DFT results

Crystal & Theory & Remark & E$_{m}$ of the Ni–vacancy complex on Ag sites, ∥ [001] [eV] & E$_{m}$ of the Ni–vacancy complex on Ag sites, ∥ [1$\bar{2}$0] [eV] \\
\hline
Ni grain-boundary diffusion in fcc Ag along the Σ5 (210)[001] symmetric tilt boundary & RPBE & the same calculation in r2SCAN missed its lab check & 0.74 & 0.82 \\